DFT results

* BN in F-43m, C on B's site next to Mg on B's site, charge -2, C1 symmetry: DFT (r2SCAN) average distance between the defect C atom and 2 neighboring N atoms 1.429 angstrom, total spin moment m_spin 0 Bohr magnetons